{"formula": "α-silicon nitride", "sg": "P31c", "case": "Pb-on-Si substitution, on the 6c site with 4 N neighbours at a mean 1.74 Å", "xc": "HSE06 hybrid DFT", "distance between Pb and its nearest neighbor N in the 0 charge state [Å]": 2.02, "Pb displacement from the ideal lattice site, charge state 0 [Å]": 0.12, "distance between Pb and its nearest neighbor N in the -2 charge state [Å]": 2.25, "Pb displacement from the ideal lattice site, charge state -2 [Å]": 1.98}
{"formula": "ordered In0.125Al0.875N", "sg": "Cm", "case": "Pb-on-In substitution, an ordered alloy", "xc": "r2SCAN meta-GGA", "distance between Pb and its nearest neighbor N in the 0 charge state [Å]": 2.20, "Pb displacement from the ideal lattice site, charge state 0 [Å]": 0.06, "distance between Pb and its nearest neighbor N in the -1 charge state [Å]": 2.25, "Pb displacement from the ideal lattice site, charge state -1 [Å]": 0.14}